According to PBEsol on HSE06 bands, electron carriers in O1 Zn1 has a μ<sub>drift</sub> (300 K) of 350 cm² V⁻¹ s⁻¹, a weighted mobility μ<sub>w</sub> at 300 K of 44 cm² V⁻¹ s⁻¹, a carrier diffusion coefficient at 300 K of 9.0 cm²/s, a momentum relaxation time at 300 K of 52 fs, a percent of resistivity from LA and TA phonons (rounded to the nearest 5%) of 25 and a modeled maximum power factor at 300 K of 5.4 μW/(cm K²).